## reaction Al(CH3CH(CH2)CH3)3(g) + RuCp2(g) → RuAl(s) + 23/8 CH3C(CH2)CH3(g) + 7/2 CH3CCH(g)
CCSD(T) with measured sublimation enthalpies and rev-vdW-DF2's formation energy of the solid results
ΔH_rxn(298 K): 5.12 eV

## a free-standing (011) film of 8 cation layers cut from polar orthorhombic (Pca21) ZrO2, polar axis c, with 3 NH3 taken up on each face per 38 Å² cell
PBEsol on r2SCAN+rVV10 geometries results
remark: not checked against measurements; includes the effect of the field from its faces' net charge; the bare film is only metastable; it may have no barrier to the lower form; only metastable
total-energy change on adsorption per NH3 added to the pristine slab (negative if stabilizing): -0.935 eV

## amorphous mixed oxide of indium, gallium and zinc in the atomic proportions 5:1:3, O atom (bonded to 2 In and 1 Ga; 3.44 Å from the defect) at an O vacancy (charge +2; the missing O was bonded to 3 In and 1 Zn; nearest metals Zn at 2.2 Å, In at 2.4 Å, In at 2.5 Å, In at 2.6 Å and In at 3.0 Å)
HSE06 on r2SCAN geometries results
remark: such values missed their lab check; a learned potential made the glass
C_Q(¹⁷O): 5.80 MHz

## amorphous In-Ga-Zn oxide (In:Ga:Zn = 1:1:2), In atom (bonded to 6 O at 2.07 to 2.39 Å), defect-free, quenched sample 7
HSE06 on r2SCAN geometries results
remark: such values missed their lab check, which had only other elements; a learned potential made the glass
indium-115 quadrupolar coupling C_Q: -295 MHz

## corundum (aluminum(III) oxide), Os dopant on an Al site (OsAl), charge +2, spin 3/2, about C3 symmetry, nucleus: Os with 6 O at 1.91 to 1.96 Å, part of the defect and with the most spin
DD-PBE0 on HSE06 geometries results
remark: transition-metal guests' couplings missed their lab check; the orbital term is left out, and may be large; the isotropic part lacks core polarization
¹⁸⁹Os anisotropic hyperfine parameter b (A_∥ = a + 2b): 0.80 MHz

## the gas-phase oxidative addition Rh(CH2CHCH2)(CO)2 + CH3CH2I → Rh(CH2CHCH2)(C2H5)I(CO)2
PW6B95-D3(BJ)//ωB97X-D3(BJ) results
remark: the same calculation in ωB97M-V missed its lab check on transition metals' reaction enthalpies; the path may end in a higher isomer of the product
ΔH of reaction at 298 K: -32.0 kJ/mol

## surface reaction CH3CH2OH(ads) → CH3CHOH(ads) + H(ads) on Cp-covered Ru(0001) (1.9 Cp nm⁻²), surface cell area 1.59 nm²
RPBE//rev-vdW-DF2 results
transition-state energy relative to the separately adsorbed products: 0.79 eV

## zinc-blende gallium monophosphide (F-43m), Zn dopant on a Ga site neighboring the H interstitial (Zn_{Ga}–H_{i}), charge 0, atom: P with 1 Zn at 2.29 Å and 3 Ga at 2.34 to 2.35 Å, 2.3 Å from the defect
HSE06 ΔSCF on r2SCAN geometries results
remark: such values missed their lab check, which had only other elements; one k-point can split like atoms by about 0.3 eV
P 2p core-level shift relative to the perfect crystal: -0.23 eV

## α-cristobalite SiO2(101) surface with 4.9 single silanol groups per nm², band of the Si-O stretch of OH bonded to Hf and Si (one mode per cell) at the reacting site after the step O-HfCl3* + H2O2 → O-HfCl2(OOH)* + HCl (earlier: HfCl4 binds at O-H and loses Cl as HCl), cell area 1.6 nm²
r2SCAN+rVV10 results
remark: the product may have lower forms
d_avg of the bonds involved in the stretching mode: 1.679 Å
axial component of the bond's Cartesian interatomic force constant: 18.4 eV/Å²

## bare Mo(110), band of the up-and-down vibration of H bonded to three Mo (mixed with the in-plane vibration of H bonded to three Mo; one mode per cell) at the reacting site before the step C5H5* + H* → CpH (earlier: CpH dissociates at a bond to H), 1.1 nm² cell
r2SCAN+rVV10 results
contribution of the assigned motion to the band: 67 %

## TiAl (P4/mmm), free-standing 1.16 nm thick (111) film, indices of the four-atom cell, 5 atomic layers, 300 K, current along [11-2]
RPBE on rescaled r2SCAN geometries results
remark: not checked against measurements
Sharvin conductance per unit width with E_F shifted by -0.2 eV: 7.28 G₀/nm
Sharvin conductance per unit width with E_F shifted by -0.1 eV: 7.09 G₀/nm
Sharvin conductance per unit width with E_F shifted by +0.1 eV: 6.78 G₀/nm
Sharvin conductance per unit width with E_F shifted by +0.2 eV: 7.22 G₀/nm

## amorphous In-Ga-Zn oxide (In:Ga:Zn = 3:2:1), O atom (bonded to 2 In and 1 Ga; 2.90 Å from the defect) at an O vacancy holding two H (charge 0; as two H on metals; the missing O was bonded to 1 In and 2 Ga; nearest metals Ga at 2.1 Å, In at 2.1 Å, Ga at 2.4 Å, Ga at 3.2 Å and In at 3.7 Å)
LAK on r2SCAN geometries results
remark: such values missed their lab check; a learned potential made the glass
C_Q(¹⁷O): 3.61 MHz